First-principles data

crystal; case; functional; remark; result
interstitial N in the subsurface of Al-terminated Al3Ti(110); 1.4 N atoms/nm², lowest-energy site 2.15–5 Å below the surface; r2SCAN+rVV10 on rescaled rev-vdW-DF2 geometries; the same calculation in rev-vdW-DF2 missed its lab check on pure metals; "ΔE_abs for NH3(g) → N(abs) + 3/2 H2(g) (negative if exothermic) -0.06 eV; E_rel with respect to N_ads 0.37 eV"
subsurface interstitial H under the Si-terminated hexagonal MoSi2(10-11) surface; 1.4 × 10¹⁴ H atoms/cm², most stable position down to a depth of 2.15 Å; r2SCAN+rVV10 on rescaled rev-vdW-DF2 geometries; the same calculation in rev-vdW-DF2 missed its lab check on pure metals; "E_abs = E(host + H) − E(host) − ½ E(H2, gas) 0.64 eV; E_rel with respect to H_ads 1.19 eV"
P at a subsurface interstitial site of Cu(100); 1.7 P atoms/nm², lowest-energy site 2.15–4.3 Å below the surface; RPBE on rescaled rev-vdW-DF2 geometries; the same calculation in rev-vdW-DF2 missed its lab check on pure metals; "ΔE_abs for PH3(g) → P(abs) + 3/2 H2(g) (negative if exothermic) 2.04 eV; E_rel with respect to P_ads 2.75 eV"
subsurface interstitial H under the N-terminated ε-TaN(10-11) surface; 1.2 H atoms/nm², most stable site 2.15 to 4.3 Å deep; rev-vdW-DF2; this method missed its lab check on pure metals; "E_abs = E(host + H) − E(host) − ½ E(H2, gas) 0.55 eV; E_rel with respect to H_ads 1.50 eV"
Si/Ti-terminated TiSi(210) with F in a subsurface interstitial position; axes b < c < a, 1.0 F atoms/nm², most stable site 2.15 to 4.3 Å deep; r2SCAN+rVV10 on rescaled rev-vdW-DF2 geometries; the same calculation in rev-vdW-DF2 missed its lab check on pure metals; "absorption energy E_abs of F referenced to HF(g) − 1/2 H2(g) (negative when exothermic) 1.76 eV; E_rel with respect to F_ads 3.33 eV"
γ-TiAl(110), Al termination, with C in a subsurface interstitial site; indices of the four-atom cell, 1.5 C atoms/nm², most stable site 2.15 to 5 Å deep; BEEF-vdW on rescaled rev-vdW-DF2 geometries; the same calculation in rev-vdW-DF2 missed its lab check on pure metals; "E_abs(C) relative to gas-phase CH4 minus 2 H2 (negative = energetically favorable) 0.73 eV; E_rel with respect to C_ads -0.61 eV"
Si at a subsurface interstitial site of W(100); 1.2 Si atoms/nm², lowest-energy site 2.15–4.3 Å below the surface; r2SCAN+rVV10 on rescaled rev-vdW-DF2 geometries; "the same calculation in rev-vdW-DF2 missed its lab check on pure metals; metastable, as a structure with a displaced host atom lies over 1 eV lower"; "absorption energy (Si taken from solid Si, negative if exothermic) 7.40 eV; E_rel with respect to Si_ads 9.74 eV"
H at a subsurface interstitial site of Ir(111); 1.7 H atoms/nm², lowest-energy site 2.15–4.3 Å below the surface; RPBE on rescaled rev-vdW-DF2 geometries; -; E_abs = E(host + H) − E(host) − ½ E(H2, gas) 1.11 eV